First-principles data

BeAl2SiN4 (space group Pc, no. 7); G₀W₀@r2SCAN; computed direct bandgap Eg,dir (G0W0 with SOC): 7.31 eV; computed Eg,dir − Eg (G0W0+SOC): 0.02 eV
Tl2MgSnTe4 (space group I-42m, no. 121); G₀W₀@r2SCAN (with r2SCAN's spin-orbit coupling added); computed direct bandgap Eg,dir (G0W0 with SOC): 1.19 eV; computed Eg,dir − Eg (G0W0+SOC): 0.03 eV